crystal, space group, theory, formation energy [eV/atom]
CoPt₃Al₂, P4mm, GGA-PBEsol, -0.64